According to LDA, a S-on-O substitution (SO) (next to 1 Al) in In2GaAlO6 (space group P-6m2, #187) (1 in 24) has a cell parameter a of 3.272 Å, a lattice parameter c of 12.12 Å, a ⟨d_NN⟩ at the dopant site of 2.171 Å and a relative change in volume per atom of 3.076 %.